Computed values

RPBE//rev-vdW-DF2 predicts that the reaction TiCpCl3* + H* → TiCpCl2* + HCl* on Al-terminated γ-TiAl(110) (remark: this method puts whole depositions too far uphill; may include the slab's own magnetism) has a reaction energy at infinite separation of the adsorbed species of 1.05 eV.
r²SCAN+rVV10//rev-vdW-DF2 predicts that the elementary step Al(Me-AMD)Cl* → Al(Me-AMD)* + Cl* over the Al–Sc-terminated (111) surface of Al3Sc (Me-amd: N,N'-dimethylacetamidinate) (remark: this method puts whole depositions too far uphill) has a reaction energy at infinite separation of the adsorbed species of 0.15 eV.
rev-vdW-DF2 predicts that the N2H4* → 2 NH2* step on Ir(111) bearing an adlayer of 3.9 NH/nm² (periodic surface cell of 1.03 square nanometres) (remark: not checked against measurements; the layer has a lower arrangement that the search missed; the search may have missed a lower arrangement of the layer) has a reaction energy at infinite separation of the adsorbed species of -0.82 eV.
RPBE//r²SCAN+rVV10 gives the reaction Ge (second layer) + Si (top layer) → Ge (top layer) + Si (second layer) (direct exchange between the top two layers; the two bonded atoms swap places directly, with no adatom or vacancy to help) on Cl-covered Si(001)-2×1, strained by +3.0% in its plane (2.51 nm² cell) (remark: not checked against measurements) a reaction energy (negative = exothermic) of 0.29 eV.
optB88-vdW//rev-vdW-DF2 gives the reaction Co(tmeda)* → Co* + tmeda* on Si-terminated CoSi2(111) precovered with 2.7 Co per nm² (1.12 nm² cell, tmeda: tetramethylethylenediamine) (remark: this method puts whole depositions too far uphill) a reaction energy at infinite separation of the adsorbed species of 0.04 eV.
HSE06-D3(BJ)//r²SCAN+rVV10 predicts that the reaction C4H10O3P* + H2 → BuPO3H2 + H* at a full inhibitor layer of butylphosphonic acid (bound by BuPO3H2 + OH* → PC4H10O3* + H2O; 3.4 per nm²) on amorphous TiO2 film surface with an areal OH density of 4.1/nm² (1.46 nm² periodic slab model) (remark: r2SCAN+rVV10 missed its lab check on layers' densities and losses; one patch of a glass that a learned potential made) has an E(adsorbed products) − E(separated reactants) of 1.76 eV, an E(separated products) − E(separated reactants) of 3.33 eV and a by-product desorption energy of 1.57 eV.
optB88-vdW//rev-vdW-DF2 predicts that the reaction N2H4* → 2 NH2* on Ru(0001) precovered with 1.3 PhEt per nm² (1.59 nm² cell, PhEt: ethylbenzene) (remark: not checked against measurements) has a reaction energy at infinite separation of the adsorbed species of -1.73 eV.
rev-vdW-DF2//r²SCAN+rVV10 gives the etch step (*Si)3SiCl + Cl2(g) → (*Si)2SiCl2 + *SiCl (Cl2 breaking the Si-Si back bond) on Si(111) with one H on each top Si atom (in-plane supercell area: 1.15 nm2) (remark: not checked against measurements; a ligand bridges two atoms, which the equation doesn't show; other bonds change too) a reaction energy ΔE_r from the isolated reactants to the product of -0.25 eV.
r²SCAN+rVV10//rev-vdW-DF2 predicts that the H-transfer step from adsorbed CCHCHCHC to the Co(0001) surface, CCHCHCHC* → CCHCCHC* + H* (remark: not checked against measurements; its magnetic state may differ from rev-vdW-DF2's) has a reaction energy at infinite separation of the adsorbed species of 0.73 eV.
RPBE//rev-vdW-DF2 gives SiH3F* → SiH3* + F* on the Si/Ti-terminated C54-TiSi2(131) surface (lattice parameters a < b < c) (remark: not checked against measurements) a reaction energy at infinite separation of the adsorbed species of -1.08 eV.
r²SCAN+rVV10//rev-vdW-DF2 gives Ti(NH2)Cl4* → TiCl4* + NH2* on N/Ti-terminated TiN(100) (remark: this method puts whole depositions too far uphill) a reaction energy at infinite separation of the adsorbed species of -0.01 eV.
optB88-vdW//rev-vdW-DF2 gives the surface reaction MoOBr2(ads) → MoBr2(ads) + O(ads) on the Mo/N-terminated (001) plane of β-Mo2N (remark: this method puts whole depositions too far uphill) a reaction energy at infinite separation of the adsorbed species of 0.15 eV.
r²SCAN+rVV10//rev-vdW-DF2 gives the reaction SiH2I2* → SiH2I* + I* on Si-terminated tetragonal MoSi2(112) precovered with 16.9 Si per nm² (1.24 nm² cell) (remark: not checked against measurements; the surface itself rearranges; the layer rearranges into a lower form than its reference; the layer has a lower arrangement that the search missed) a reaction energy at infinite separation of the adsorbed species of -1.66 eV.
optB88-vdW//rev-vdW-DF2 gives the dissociation step *Mo(OH)Cl4 → *MoCl4 + *OH on the (110) facet of Mo (remark: this method puts whole depositions too far uphill) a reaction energy at infinite separation of the adsorbed species of -1.04 eV.
rev-vdW-DF2 predicts that the reaction CNH2* → CNH* + H* on Co/Si-terminated CoSi(100) (remark: not checked against measurements) has a reaction energy at infinite separation of the adsorbed species of -0.14 eV.
PBE0-D3(BJ) on r²SCAN+rVV10 geometries gives the reaction P=O + H2O → P(OH)-OH of one molecule with one P=O bond in Si28B6P4O75 glass (a borophosphosilicate with Si, B and P in the atomic proportions 14:3:2) (arithmetic mean across 3 typical bonds) (remark: the same calculation in r2SCAN+rVV10 missed its lab check on reaction energies; the glass is a bond-switching model) an energy of reaction from the separated gas molecule and glass, negative when energetically favored of 0.02 eV.